Calculated properties

F-terminated Si(111) (one F per top Si atom) with 10.4 F per nm² additionally adsorbed, in-plane supercell area: 1.15 nm2 by HSE06//r2SCAN+rVV10 (remark: a rebuilt layer, which a real surface needn't reach; r2SCAN+rVV10 missed its lab check on level shifts) -> highest occupied level of the slab's upper half (relative to vacuum) -7.10 eV, lowest unoccupied level of the slab's upper half (relative to vacuum) -5.35 eV